According to rev-vdW-DF2, the band of the bend of OH bonded to two Al (the highest in wavenumber of 3 such; one mode per cell) at the reacting site after the step O-H* + O-Hf(OH)3* → (O)2Hf(OH)2* + H2O (earlier: HfCl4 binds at O-H and loses Cl as HCl, then H2O replaces the grafted group's Cl with OH, releasing HCl (three times)) on hydroxyl-terminated α-Al<sub>2</sub>O<sub>3</sub>(0001) (15.3 μ-OH/nm²) (slab model with a cell area of 1.4 nm²) (remark: not checked against measurements; the product may have lower forms) has a per-cell infrared absorption intensity for light polarized normal to the surface of 25 km/mol.

At the r2SCAN with semicore states level, an O atom (bonded to 2 In and 1 Ga at 1.89 to 2.30 Å) in a-In–Ga–Zn–O with cation ratio In:Ga:Zn = 2:1:3 (pristine, quenched model 3) (remark: such values missed their lab check; a learned potential made the glass) shows a C_Q (e²qQ/h) of ¹⁷O of 4.99 MHz.

According to rev-vdW-DF2, the reaction Co(acac)2(g) + Si2H6(g) → CoSi2(s) + 2 CH3CCH(g) + 2 HCHO(g) + 2 CO(g) + 4 H2(g) (acac: acetylacetonate) (remark: this method missed its lab check, putting depositions too far uphill) has a ZPE-uncorrected reaction energy (electronic energies only) of 6.56 eV, a free energy of reaction, ΔG<sub>r</sub>, at 200 °C and a partial pressure of 1 bar for each gas of 0.24 eV, a free energy of reaction, ΔG<sub>r</sub>, at 300 °C and a partial pressure of 1 bar for each gas of -0.90 eV and a free energy of reaction, ΔG<sub>r</sub>, at 400 °C and a partial pressure of 1 bar for each gas of -2.04 eV.

At the HSE level, the Pt<sub>Ce</sub> defect in ceria (cerium(IV) oxide) shows a nearest-neighbour distance d<sub>NN</sub> of Pt (neighbour: O), charge -2 of 1.99 Å and an off-centre displacement of the Pt atom at charge -2 of 1.30 Å.

According to HSE06 ΔSCF on r2SCAN+rVV10 geometries, a surface Zn atom (bonded to 3 O, and to O of the adsorbate; level with the adsorbate-free surface's top heavy atom) beside intact adsorbed EtOH on bare wurtzite ZnO(10-10) (coverage 0.75 per nm²) has a Zn 2p3/2 CLS relative to the substrate component of 0.20 eV.

According to r2SCAN on HSE06 geometries, the N<sub>i</sub>-Ge<sub>Al</sub> complex in wurtzite aluminum nitride (charge -1, spin 1/2, about Cs symmetry, nucleus: N with 4 Al at 1.87 to 1.90 Å, 3.24 Å from the atom with the most spin) (remark: this charge is never the stable one; in a test radical the isotropic part was over 25% off the all-electron value) has an a<sub>iso</sub>(¹⁴N) of 10.9 MHz and a ¹⁴N anisotropic hyperfine constant b (A∥ = a + 2b) of 1.22 MHz.

According to r²SCAN, C replacing O, with added H, close to the interface of the a-SiO<sub>2</sub>/a-InGaZnO<sub>4</sub> heterostructure, model no. 2 (6.6 Å from interface 1 on the amorphous InGaZnO<sub>4</sub> side) (remark: one site in one model; includes a wider rearrangement of the stack; an unsure charge correction; the passivant doesn't stay bonded at the defect; its depth differs with its charge; not checked against measurements) has a dissociation energy for release of a free H atom, E<sub>F</sub> = E<sub>VBM</sub> of a-InGaZnO<sub>4</sub> of 4.81 eV, a hydrogen binding energy (positive when bound, relative to the free atom) for a midgap Fermi level in amorphous InGaZnO<sub>4</sub> of 4.05 eV and an energy gain on capture of a free H atom (positive if bound), Fermi level at the a-InGaZnO<sub>4</sub> conduction band minimum of 3.30 eV.

At the RPBE//rev-vdW-DF2 level, atomic Al adsorbed on Al/Rh-terminated RhAl(110) precovered with 5.9 P per nm² (periodic surface cell of 1.01 square nanometres) (remark: the same calculation in rev-vdW-DF2 missed its lab check on clean surfaces; the surface itself rearranges) shows a formation energy with solid elemental Al as reference of -0.54 eV and a change in adsorbate binding energy from the clean surface (positive = weakened, negative = strengthened) of -0.18 eV.

According to PBEsol on r2SCAN+rVV10 geometries, an isolated slab with 8 metal-atom layers built from bulk P42/nmc Hf<sub>0.5</sub>Zr<sub>0.5</sub>O<sub>2</sub> in the (112) orientation (indexed using lattice parameters 3.6, 3.6 and 5.2 Å, Hf planes alternating with Zr planes, 1 exchange(s) of type O → 2 Cl per 37 Å² on each of the two surfaces) (remark: not checked against measurements; it may have no barrier to the lower form; rough, as the bare film leaves this phase; only metastable) has a reaction energy ΔE<sub>r</sub> of the pristine film with HCl, releasing H<sub>2</sub>O, per O replaced by 2 Cl (negative if favourable) of -2.083 eV.

According to rev-vdW-DF2//r2SCAN+rVV10, the etch step (*O)SiF3 + HF(g) + NH3(g) → *OH + NH3(g) + SiF4(g) (HF breaking the last Si-O back bond, with NH3 as the proton's relay; once the site has reacted with 2 HF) on NH<sub>2</sub>-terminated α-cristobalite SiO<sub>2</sub>(101) at 4.9 NH<sub>2</sub> nm⁻² (lateral cell size: 1.63 nm²) (remark: r2SCAN+rVV10 missed its lab check on barriers; a better way to the gas may need less; the surface is metastable, as it has a lower form) has an overall activation energy (maximum energy rise from any state to any later state, desorption included) of 1.70 eV.

At the r²SCAN level, an O atom (neighbours Ga at 1.83 Å (which has 4 O), In at 2.11 Å (5 O), In at 2.13 Å (4 O); 2.59 Å from the defect) at an O vacancy holding one H (charge +1; as H on metal; the missing O was bonded to 3 In; nearest metals In at 2.0 Å, In at 2.1 Å, In at 2.4 Å, Ga at 3.1 Å and Zn at 3.3 Å) in a-In–Ga–Zn–O with cation ratio In:Ga:Zn = 2:3:1 (remark: not checked against measurements; a learned potential made the glass; without the cell's charged background, about 0.2 eV higher per unit of positive charge; with the core hole its sign may differ) shows an O 1s binding energy shift without final-state effects, relative to the O average in the defect-free film of 0.03 eV and an initial-state O 1s core-level binding energy shift relative to the same atom in the defect-free structure of 0.39 eV.

According to PBEsol on r2SCAN geometries, Y migration by the vacancy mechanism in NbSi2 (P6222) (on Nb's site, paired with a vacancy of Nb) (remark: the same calculation in r2SCAN missed its lab check; an upper bound) has a Q at fixed vacancy concentration of 4.56 eV.